When the (110) surface of ZnO (zinc(II) oxide) [I4cm] (4.5 Å thick film) is calculated with r2SCAN+rVV10 (remark: doubtful: it includes the strain energy of another functional's geometry), the surface energy is 1.28 J m⁻². When the (001) surface of Cu2RhSe4 [P2/m] (5.7 Å thick film) is calculated with DFT-PBEsol, the surface energy is 0.62 J m⁻². We ran r2SCAN+SOC on the (101) surface of TaSn2 [I4/mcm] (6.5 Å thick film) (remark: doubtful: the cells may differ in a second way, such as a distortion that only some of them made, so their differences needn't come from the stated change) and found that its surface energy is 1.06 J m⁻². We ran mBEEF on the (111) surface of Mn3Pt [Pm-3m] (8.3 Å thick film) (remark: doubtful: it includes the strain energy of another functional's geometry) and found that its surface energy is 1.83 J m⁻². We ran r2SCAN+rVV10 on the (100) surface of YNiSiN [P4/nmm] (9.0 Å film) and found that its surface energy is 2.09 J m⁻². When the (11-20) surface of ZrCo2P2 [P-3m1] (5.4 Å thick film) is calculated with MS-PBEl (remark: doubtful: it includes the strain energy of another functional's geometry), the surface energy is 1.92 J m⁻². When the (100) surface of Sc2Pt5Zn [Pbam] (5.6 Å thick film) is calculated with WC (remark: doubtful: it includes the strain energy of another functional's geometry), the surface energy is 2.28 J m⁻². When the (100) surface of ScCo2BSi [I4mm] (3.6 Å thick film) is calculated with GAM (remark: doubtful: it includes the strain energy of another functional's geometry), the surface energy is 2.53 J m⁻². When the (010) surface of NiV2Se4 [C2/m] (5.0 Å thick film) is calculated with DFT-PBEsol, the surface energy is 0.61 J m⁻². We ran DFT-r2SCAN on the (100) surface of Ni4Au3 [I4/mmm] (6.9 Å thick film) (remark: doubtful: it includes the strain energy of another functional's geometry) and found that its surface energy is 1.52 J m⁻². When the (001) surface of CrCo2 [Cmcm] (5.9 Å film) is calculated with DFT-r2SCAN (remark: doubtful), the surface energy is 2.43 J m⁻². When the (100) surface of Li2RaSnSe4 [I-42m] (3.6 Å thick film) is calculated with DFT-PBEsol, the surface energy is 0.37 J m⁻².